Calculated properties

compound & symmetry & system & method & E_surf [J/m2] \\
\hline
CdS & P63mc & (10-10) surface, ending in half a plane of CdS over CdS & r²SCAN+rVV10 & 0.78 \\
Ba6Y2W3O18 & #166 & (0001) surface plane, Ba-terminated, with 3 O beneath & DFT-r2SCAN & 0.54 \\